Computed values

PBE0@PBE gives an ultrathin sheet of ordered InSe0.5S0.5 in R3m, #160 (1 layer) (remark: doubtful) an ionization potential of 7.16 eV.
PBEsol predicts that C substituting for N (site 4 of 4) in ScInGa2N4 in Pm (1 in 16) has a net spin moment of the cell of 1 μB and a largest spin moment on one atom of 0.409 μB.